β-oxygen (O), +2% biaxial strain in the (0001) plane / TM / net magnetization 1.00 μB/atom
trigonal WTaSSe3 (P-3m1), at 8 GPa / DFT-LDA / calculated VBM–CBM gap 0.00 eV
monoclinic GaInZn2MgO6 (Pm) / r²SCAN / direction-averaged hole mass mh (harmonic mean) 1.011 m0
hexagonal Al23V4 (P6_3/mmc) / SevenNet-0 (machine-learned potential) / atomic volume 16.1 A^3/atom
Pt2GeSi (Pmc21) / MACE-MPA-0 (machine-learned potential) / bulk modulus B 166 GPa
orthorhombic AuS2Br (C222_1) / PET-OMat-S+D3(BJ) (machine-learned potential) / enthalpy of formation -0.20 eV atom⁻¹
YCuHf2N4 (Cmcm) / GGA-PBEsol / enthalpy of formation -1.45 eV atom⁻¹
cubic AlRhPtRu (F-43m) / GGA-PBEsol / atomic volume 14.1 A^3/atom
trigonal TiHf3C2S2 (P-3m1), +2.4% biaxial strain in the (0001) plane, other dimensions held / GGA-PBEsol (remark: doubtful: the average over energy may be far from the value at the Fermi level itself, and can even change the other way) / density of electronic states g(E) within roughly 0.4 eV on either side of the Fermi level 0.237 states/eV per atom
cubic Ti2Ta (Fd-3m) / BLYP (remark: doubtful: it includes the strain energy of another functional's geometry) / enthalpy of formation 0.21 eV atom⁻¹
rhombohedral AlB4N2P3 (R3m) / rev-vdW-DF2 / density of electronic states g(E) within roughly 0.2 eV on either side of the Fermi level 0.133 states/eV per atom
Rb2SrCdBi2 (P-4m2) / r²SCAN / calculated VBM–CBM gap 0.43 eV
monoclinic NiPtCoFe (P2/m), +2% biaxial strain in the (100) plane / PET-OMat-S (machine-learned potential) / strain energy per atom 11.01 meV atom⁻¹ / mean biaxial stress (tension positive) 6.796 GPa
FeAuSb4 (P2/m) / r²SCAN / lattice constant a 5.378 Å / b 3.916 Å / lattice constant c 6.534 Å / density 8.929 g/cm³ / mean nearest-neighbour (NN) spacing 2.540 Å / β (conventional cell) 90.36 degrees
monoclinic PtSnTiSe6 (Cm) / DFT-LDA / calculated Eg^dir 0.527 eV
rhombohedral CoAg2Ru2 (R3m), spins parallel / GGA-PBEsol / calculated VBM–CBM gap 0.00 eV